Benchmark for ThGe2 (I41/amd)

Lattice constant c. Measurements give 14.193 Å (α (α-ThSi2 type), x-ray diffraction), 14.202 Å (α, Cc (ThSi2 type)) and 14.22 Å (α, x-ray diffraction). Calculations give 16.86 Å with DFT (r2SCAN).

Lattice constant a. Experiment gives 4.106 Å (α (α-ThSi2 type), x-ray diffraction). Calculations give 4.039 Å with DFT (r2SCAN).